Computed values

Formula & Space group & System & Theory & Result \\
\hline
A15 PtMo3 & Pm-3n & Nb-for-Mo substitution (Nb_Mo), site fraction 1/24 & r²SCAN+SOC & density of states within about 0.4 eV of the Fermi energy 0.961 states/eV per atom \\
Rh2CoNi5Ag4 & P1 & - & DFT (PBEsol) & density of states within about 0.4 eV of the Fermi energy 1.260 states/eV per atom; spin polarisation near the Fermi level -46.53 %; max. atomic spin moment ms 1.900 μB \\